{"formula": "MgCdS2", "sg": "P3m1", "case": "(11-20) surface, 4.1 Å film", "xc": "DFT-PBEsol", "ionization energy [eV]": 6.5}
{"formula": "ordered Ge0.5Si0.5O2 (001)", "sg": "P21, monoclinic", "case": "t_film = 21.1 Å", "xc": "PET-OMat-S (machine-learned potential)", "E_surf [J m-2]": 1.4}
{"formula": "CMoW (100)", "sg": "I-4m2, tetragonal", "case": "t_film = 6.5 Å", "xc": "DFT (r2SCAN)", "calculated band-gap energy [eV]": 0.0}
{"formula": "Mg3SeTe2 (10-10)", "sg": "P63mc, hexagonal", "case": "t_film = 11.7 Å", "xc": "DFT-PBE", "average nearest-neighbor distance ⟨d_NN⟩ [angstrom]": 2.664, "extent of the slab's atomic coordinates along the surface normal [angstrom]": 9.809, "minimum atomic pair distance r_min [angstrom]": 2.461}
{"formula": "BeCd2Te3", "sg": "Imm2, orthorhombic", "xc": "DFT-PBEsol", "remark": "doubtful", "average ε_∞": 8.511, "isotropically averaged refractive index n(λ → ∞)": 2.917}
{"formula": "C3HfNbTa", "sg": "P-3m1, trigonal", "case": "substitutional Ti on the Hf site (Ti_Hf), 1 in every 6 substituted", "xc": "DFT-PBE", "unit cell dimension a [angstrom]": 3.197, "c-axis lattice parameter [angstrom]": 15.64, "average bond length at the dopant site (6 nearest neighbors) [angstrom]": 2.246, "volumetric strain based on volume per atom [%]": -0.974}
{"formula": "ordered Sc0.5In0.5N (10-10)", "sg": "R-3m, rhombohedral", "case": "t_film = 3.7 Å", "xc": "WC", "ionization energy [eV]": 4.3}
{"formula": "InAl2P3", "sg": "Cmc21", "xc": "DFT-PBE", "V/N [Å³ per atom]": 22}
{"formula": "TiNbN2", "sg": "I41/amd", "xc": "DFT-PBEsol", "DOS within ~0.2 eV of E_F [states/eV per atom]": 0.452}
{"formula": "PtW", "sg": "P4/mmm, tetragonal", "case": "neutral vacancy on the W sublattice (V_W), supercell of 32 atoms", "xc": "LAK", "DOS within ~0.4 eV of E_F [states/eV per atom]": 0.669}
{"formula": "Ca3SiO", "sg": "Imma", "case": "neutral Ca vacancy (11-fold site), 30-atom cell", "xc": "DFT-PBEsol", "average outward displacement of the defect's nearest neighbors [angstrom]": 0.087, "largest displacement magnitude among host-lattice atoms [angstrom]": 0.387}
{"formula": "Ge6SiSn5", "sg": "P31m, trigonal", "xc": "GFN1-xTB (tight binding)", "K_0 [GPa]": 68}
{"formula": "ordered Ga0.5Al0.5As (100)", "sg": "Pmn21, orthorhombic", "case": "t_film = 8.0 Å", "xc": "SCAN", "remark": "doubtful: it includes the strain energy of another functional's geometry", "E_surf [J m-2]": 0.8}
{"formula": "MgO4Sn3", "sg": "Pmm2, orthorhombic", "case": "2D form, number of layers: 2", "xc": "DFT (LDA)", "remark": "doubtful", "EA [eV]": 3.9}
{"formula": "CdHgZnS3", "sg": "P3m1", "case": "under +2% of biaxial strain in the (0001) plane (on the ordered crystal's own axes)", "xc": "hybrid DFT (HSE06)", "calculated max. energy gap near E_F [eV]": 1.453, "calculated occupied-unoccupied gap [eV]": 1.453}
{"formula": "TiVCo2Si2", "sg": "Pmn21", "case": "(100) surface, 5.4 Å film", "xc": "DFT-PBE", "calculated band-gap energy [eV]": 0.0}
{"formula": "Cs2GeF6", "sg": "Fm-3m", "xc": "PBE+D3(BJ)", "maximum phonon frequency at Γ (simulation cell) [cm-1]": 540.3}
{"formula": "Mg3Cd2O5", "sg": "R-3m", "xc": "DFT-PBE", "V/N [Å³ per atom]": 11}
{"formula": "ordered Hf0.5Ti0.5O2 (001)", "sg": "P2/c, monoclinic", "case": "t_film = 7.6 Å", "xc": "SevenNet-l3i5 (machine-learned potential)", "E_surf [J m-2]": 1.0}
{"formula": "NbMoCo6", "sg": "P-6m2", "case": "Au substituting for Co (site 2 of 2), 1 in 18", "xc": "DFT (r2SCAN)", "remark": "doubtful: the cells may be in different spin or electronic states, so their differences needn't come from the stated change", "volumetric strain based on volume per atom [%]": 4.666}
{"formula": "C2HfSi (11-20)", "sg": "P3m1, trigonal", "case": "t_film = 8.4 Å", "xc": "DFT-PBEsol", "E_surf [J m-2]": 1.6}
{"formula": "cubic dimagnesium stannide", "xc": "DFT (r2SCAN)", "remark": "doubtful: the gap is so narrow that the bands may be crossed or inverted", "calculated band-gap energy [eV]": 0.1, "experimental value": "band gap = 0.36 eV (antifluorite, 0 K)"}
{"formula": "BiSbSeTe2", "sg": "R3m, rhombohedral", "case": "2D form, number of layers: 3", "xc": "DFT (LDA)", "calculated smallest direct gap [eV]": 0.266}
{"formula": "AsHgK", "sg": "P63/mmc, hexagonal", "case": "substitutional Ga on the Hg site (Ga_Hg), 1 in every 8 substituted", "xc": "B3LYP", "remark": "doubtful", "net spin magnetization integrated over the cell [Bohr magnetons]": 0.000, "largest local magnetic moment (spin contribution) [Bohr magnetons]": 0.000}